Calculations on HfAuCu (space group P4/nmm, No. 129) with TPSS yield a N(E) within ~0.2 eV of E<sub>F</sub> of 0.475 states/eV per atom. Calculations on In<sub>2</sub>GaP<sub>2</sub>As (space group I-4m2, No. 119) (+3% biaxial strain in the (001) plane) with r2SCAN50 yield a computed band gap of 3.01 eV. Calculations on KLi2P (space group R-3m) with PET-OMAD-S+D3(BJ) (machine-learned potential) (remark: without LO-TO splitting) yield a top zone-centre optical mode of 471 cm-1. With DFT (PBEsol), we obtain for NaCdIrH6 (space group F-43m) (on the lattice of NaMgIrH6) a computed band gap of 3.13 eV. Calculations on In<sub>2</sub>Al<sub>3</sub>As<sub>3</sub>Bi<sub>2</sub> (space group R3m, No. 160) with PET-OMat-S (machine-learned potential) yield a lowest q = 0 optical phonon frequency ν<sub>opt</sub> (minus sign if imaginary) of 19.44 cm-1. With HSE12+SOC, we obtain for Ca<sub>2</sub>Y<sub>6</sub>Ga<sub>3</sub>Si (space group I4mm, No. 107) a computed band gap of 0.00 eV. With hybrid DFT (HSE06), we obtain for CaFe<sub>2</sub>Al<sub>3</sub> (space group P4/mmm, No. 123) (on the lattice of CaRu2Al3) a net magnetic moment μ of 0.85 μB per atom. With hybrid DFT (HSE06), we obtain for Cs<sub>2</sub>CdCl<sub>2</sub>Br<sub>2</sub> (space group I4/mmm, No. 139) a cell volume per atom of 36.7 Å³ per atom. Calculations on La4S4TeSe (space group C2/m) with r2SCAN+D4+SOC yield a computed band gap of 2.34 eV. With DFT (r2SCAN), we obtain for ordered Si<sub>0.5</sub>Ge<sub>0.125</sub>Sn<sub>0.375</sub> (space group Pmm2, No. 25) (at 1 GPa) a largest Ge–ligand distance in the first coordination shell of 2.593 Å and a ΔV/V<sub>0</sub> of -1.429 %. Calculations on CaBi2O4 (space group C2/m) with HSE06+D3(BJ) yield a max. Γ phonon freq. (computed cell) of 708.0 cm-1. With hybrid DFT (HSE06), we obtain for CaMn<sub>2</sub>NP (space group Cmcm, No. 63) a largest atomic spin magnetic moment of 2.841 μB. With DFT (r2SCAN), we obtain for tetragonal Pt<sub>2</sub>Si (+1.2% biaxial strain in the (100) plane) a lowest q = 0 optical phonon frequency ν<sub>opt</sub> (minus sign if imaginary) of 128.7 cm-1. With DFT-LDA, we obtain for stannite-type Ag<sub>2</sub>ZnSnS<sub>4</sub> (+1% biaxial strain in the (110) plane) a cell volume per atom of 21.7 Å³ per atom. With DFT (PBEsol), we obtain for Li<sub>3</sub>EuBi<sub>2</sub>S<sub>6</sub> (space group C2/m, No. 12) a N(E) within ~0.4 eV of E<sub>F</sub> of 0.793 states/eV per atom, a spin polarization near the Fermi level of 77.19 %, a Voigt–Reuss–Hill shear modulus of 23.97 GPa, a VRH Young's modulus of 61.02 GPa, a largest atomic spin magnetic moment of 6.409 μB and a Poisson's ratio (Hill) of 0.273. Calculations on Pb<sub>3</sub>Ge<sub>5</sub> (space group Amm2, No. 38) with DFT-LDA yield a cell volume per atom of 27.3 Å³ per atom.